DFT results

## rhombohedral NbTi3CN3 (R3m, rhombohedral)
DFT-PBEsol results
lattice constant a: 3.019 Å
lattice constant c: 29.66 Å
density: 6.182 g/cm³
mean distance to the nearest neighbour: 2.118 Å

## triclinic Zn6S2Te3Se (P1, triclinic)
optB86b-vdW results
calculated band gap: 1.12 eV

## rhombohedral CrZnO3 (R-3, rhombohedral)
r²SCAN+rVV10 results
density of states within about 0.2 eV of the Fermi level: 0.569 states/eV per atom
spin polarisation near the Fermi level: 100 %
largest spin moment on one atom: 1.930 μB

## tetragonal SnPb3SeTe3 (P4/mmm, tetragonal), (001) in-plane biaxial strain of +3%
PET-OMat-S (machine-learned potential) results
volume: 35.3 Å³ per atom